First-principles data

## SrMnIn2 (space group P4/nmm)
GGA-PBE results
density of states within about 0.2 eV of the Fermi level: 0.808 states/eV per atom
largest spin moment on one atom: 3.444 μB

## MnFe5Se6 (space group P-3m1)
r²SCAN results
theoretical band gap: 0.00 eV